r2SCAN meta-GGA gives Ca2SiTe4 (P2/m) (remark: doubtful: it includes the strain energy of another functional's geometry) an energy relative to the Cmmm order of 188.8 meV/atom.